DFT-r2SCAN gives trigonal Tc₂ZnSr₃O₉ (space group P3̄m1) an effective mass of electrons in the (001) plane of 2.0 m0 and an electron effective mass along c of 1.2 m0.
DFT-r2SCAN gives trigonal HgKCsF₆ (space group P3m1) an E_above_hull of 14 meV per atom, a cohesive energy of the solid of 2.81 eV/atom, a D_calc of 5.04 g cm⁻³ and a formation enthalpy with spin-orbit coupling of -2.010 eV/atom.
DFT-r2SCAN gives tetragonal Pd₂YGeSi (space group I4mm) an unscreened Drude plasma energy of 5.48 eV, a smallest principal value of unscreened ħω_p of 4.63 eV, an energy of the lowest-lying plasmon of 14.80 eV, a plasmonic quality factor −ε1/ε2 at 633 nm of 0.46, a fraction of incident sunlight absorbed by an opaque specimen of 40 % and a luminous transmittance of a 10 nm thick film of 45 %.
r2SCAN+rVV10 predicts that triclinic C₁₆H₁₈CuN₄O₁₂ (space group P1̄) has a principal component of the electric field gradient at the copper site of -16.8 ×10²¹ V/m², an asymmetry parameter of the electric field gradient at Cu of 0.26, a Cu quadrupolar coupling constant CQ (absolute value) of 89.5 MHz and a max. NQR freq. (Cu) of 45.2 MHz.
DFT-r2SCAN gives rhombohedral Co₁₀Mn₄CrGe₅ (space group R3̄m) a magnetization of 1.22 T and a Fermi-level spin polarization of 82 %.
r2SCAN+rVV10 predicts that monoclinic C₅H₆O₃ (space group P2₁/c) has a me* along b of 4.9 m0 and an effective mass of electrons at an angle of 2° to the crystallographic c axis of 27 m0.
DFT-r2SCAN gives cubic PdEuSi (space group P2₁3) a PDOS(EF) of europium 5d orbitals per eV per atom of Eu of 0.20, a PDOS(EF) of europium 4f orbitals per eV per atom of Eu of 0.91, a PDOS(EF) of palladium 4d orbitals per eV per atom of Pd of 0.072 and a PDOS(EF) of silicon 3p orbitals per eV per atom of Si of 0.19.
DFT-r2SCAN predicts that tetragonal ZnPt₄Y₂Si₃ (space group P4̄m2) has a nearest-neighbour Pt–Si distance of 2.33 angstrom, a nearest-neighbour Pt–Zn distance of 2.49 angstrom and a nearest-neighbour Y–Pt distance of 3.14 angstrom.
DFT-r2SCAN gives tetragonal Sn₂BaGe₂ (space group I4/mmm) a spectral width of the hyperbolic regime of 0.00 eV and a ⟨ε2^inter⟩ (800–2500 nm) of 42.
DFT-r2SCAN predicts that orthorhombic PtYGe (space group Pnma) has an average Bader volume per Y atom of 14.7 Å³, an average Bader volume per Pt atom of 25.3 Å³ and an average Bader volume per Ge atom of 18.1 Å³.
DFT-r2SCAN gives cubic Ir₄Ca₃Ge₄ (space group I4̄3m) a nearest-neighbour Ir–Ge distance of 2.34 angstrom and a nearest-neighbour Ca–Ge distance of 3.11 angstrom.
DFT-r2SCAN gives Ba2YOsO6 (space group Fm-3m) a per-atom electron population of the occupied O(2p) states of 5.0 and a mean energy of the filled oxygen 2p states measured from the valence band edge of -3.51 eV.
DFT-HSE06 gives triclinic PdMnO₆ (space group P1) a calculated band-gap energy of 1.95 eV.
r2SCAN+rVV10 predicts that trigonal Bi₂Rb₃Cl₉ (space group P321) has a principal component of the electric field gradient at the bismuth site of -4.50 ×10²¹ V/m², an asymmetry parameter of the electric field gradient at Bi of 0.00, a Bi quadrupolar coupling constant CQ (absolute value) of 46.0 MHz and a max. NQR freq. (Bi) of 7.66 MHz.
DFT-r2SCAN gives tetragonal Zn₄Pd₃Ni (space group I4/mmm) a nearest-neighbour Ni–Zn distance of 2.57 angstrom and a nearest-neighbour Pd–Zn distance of 2.57 angstrom.
r2SCAN+U+rVV10 predicts that monoclinic VZnRbCl₆ (space group C2) has a net magnetization of 0.00 μ_B/atom.
DFT-r2SCAN gives monoclinic zirconium(IV) fluoride (space group P2₁/c) an energy separation between the two highest valence bands of 0.00 eV.
DFT-HSE06 predicts that monoclinic AmKSiS₄ (space group P2₁) has a calculated band-gap energy of 2.11 eV.
DFT-r2SCAN predicts that Y5ScIn6 (space group Immm) has a (ρλ)_max (worst transport axis) of 25.1 ×10⁻¹⁶ Ω m².
r2SCAN shifted to the HSE06 gap gives monoclinic Zn₃(PO₄)₂·H₂O (space group P2₁/c) a refractive index for 589 nm light polarised parallel to the b-axis of 1.64, a n(589 nm, E ⊥ ab) of 1.64 and a na(589 nm) of 1.65.
r2SCAN+rVV10 shifted to the HSE06 gap gives monoclinic Zn₂AgNaCl₆ (space group C2/c) a long-wavelength refractive index of 1.75, an electronic contribution to the dielectric constant of 3.08, a real refractive index (589 nm) of 1.78, an optical birefringence (λ → ∞) of 0.018, a double refraction for 589 nm light of 0.021 and an Abbe no. of 40.
r2SCAN+U predicts that rhombohedral FeCePb₂O₆ (space group R3) has a Fe-site μ_spin magnitude (incl. SOC) of 3.97 μB.
r2SCAN+rVV10 gives C14H18F6N2O2 (space group P-1) an elastic modulus c11 of 20.7 GPa, an elastic modulus c12 of 7.8 GPa, an elastic modulus c13 of 9.8 GPa, an elastic modulus c22 of 31.5 GPa, an elastic modulus c23 of 17.2 GPa and an elastic modulus c33 of 22.9 GPa.
DFT-r2SCAN gives tetragonal Co₃Ti₂ (space group I4/mmm) a L* value of 76, a CIELAB a* (+ red, − green) of 0.00, a b* coordinate in CIELAB colour space of -2 and a CIE 1976 a,b chroma of 2.
DFT-r2SCAN predicts that 99Ru Mössbauer spectroscopy of orthorhombic RhRu₂Y₃ (space group Cmmm) has a mean isomer shift δ with respect to metallic ruthenium of -0.20 mm/s.
DFT-r2SCAN predicts that tetragonal ordered MgHf₀.₅Zr₀.₅ (space group P4mm) has an average volume per atom of 22.8 Å³/atom.
DFT-r2SCAN gives hexagonal Bi₂Ge₃O₉ (space group P6₃/m) an electron band mass of 0.79 m0.
DFT-r2SCAN predicts that tetragonal Co₂PrP₂ (space group I4/mmm) has an elastic modulus c11 of 281 GPa, an elastic modulus c12 of 52.4 GPa, an elastic modulus c13 of 94.6 GPa, an elastic modulus c33 of 96.9 GPa, an elastic modulus c44 of 83.5 GPa and an elastic modulus c66 of 94.4 GPa.
r2SCAN+rVV10 shifted to the HSE06 gap predicts that monoclinic C₄H₆HgN₈S₂ (space group P2₁/c) has a long-wavelength refractive index of 1.92, an electronic contribution to the dielectric constant of 3.70, a real refractive index (589 nm) of 1.98, an optical birefringence (λ → ∞) of 0.248, a double refraction for 589 nm light of 0.283 and an Abbe no. of 21.
r2SCAN+rVV10 predicts that hexagonal ordered BaAuSb₀.₅As₀.₅ (space group P6̄m2) (remark: metallic, and in good metals electrons carry most of the heat) has a B/G of 1.76, a P-wave velocity VP of 3.47 km/s, a sound velocity vT (shear mode) of 1.97 km/s, a mean sound velocity vm of 2.19 km/s, a θ_Debye of 213 K and a minimum phonon thermal conductivity of 0.44 W/m·K.
In experiments on Li2SrSiS4 (I-42m), the density is 2.661 g/cm³ (tetragonal, X-ray density). DFT-r2SCAN gives Li2SrSiS4 (space group I-42m) an E_above_hull of 0.0 meV per atom, a cohesive energy of the solid of 4.26 eV/atom and a D_calc of 2.61 g cm⁻³.
DFT-r2SCAN gives tetragonal InPt₂Ti₂Sb (space group I4̄2d) a hole effective mass mh* in the (001) plane of 1.4 m0 and a mh* along c of 1.5 m0.